compound; symmetry; functional; bulk modulus K [GPa]
W3NiB3; Cmcm; r2SCAN; 352
LaInO; P4/nmm; r2SCAN; 57